formula  symmetry  case  method  surface formation energy [J/m2]
Ti<sub>6</sub>NO<sub>2</sub>(11-20) surface  No. 162  5.1 Å film  PBEsol  2.77